Calculated properties

Q: What does r2SCAN give for the (001) tetragonal Fe-Zn compound Fe2Zn3 surface (space group No. 139)?
A: The γ_surf is 1.10 J m⁻².